First-principles data

Crystal & Space group & Functional & Theoretical band gap [eV] \\
\hline
Sr2Ir2GaSn & P4mm & vdW-DF3-opt1 & 0.00 \\
Ta-Rh-Ir compound TaRhIr2 & P4/mmm & DFT-HSE06 & 0.00 \\